Ga$_{3}$Zr$_{5}$HfN$_{3}$ in Cm was studied in PET-OMAD-S (machine-learned potential), where its isotropic aggregate V$_{S}$ equals 3.207 km s⁻¹ and its elastic Debye temperature θ$_{D}$ equals 423.9 K.
VS2 in R-3m (on the lattice of TaS2) was studied in r2SCAN+rVV10, where its frequency of the lowest Γ-point optical mode (negative values denote imaginary frequencies) equals -40.63 cm^-1.
Within Stillinger-Weber (force field), Zn$_{2}$Cd$_{3}$S$_{4}$Se in R3m (under uniaxial strain of -1.5% in the [11$\bar{2}$0] direction) is found to have a volume of 23.0 Å³/atom.
Within HISS, W$_{2}$Se$_{3}$Te in Imm2 is found to have a calculated band-gap energy of 1.34 eV.
Within r2SCAN+rVV10, MoZnS$_{4}$ in P2/c is found to have a volume of 20.4 Å³/atom.
InZnY$_{2}$ in P4/mmm (under uniaxial strain of -2.4% in the [001] direction) was studied in PBEsol+SOC, where its near-Fermi-level density of states (DOS, window half-width ≈ 0.2 eV) equals 0.737 states/eV per atom and its mean magnitude of the group velocity on the Fermi surface equals 3.025 10⁵ m/s.
Within HISS, AgCoBa$_{2}$C in P4/mmm is found to have a volume of 24.9 Å³/atom.
Ba2TiOS3 in Immm was studied in PBEsol+U, where its frequency of the lowest Γ-point optical mode (negative values denote imaginary frequencies) equals -317.5 cm^-1.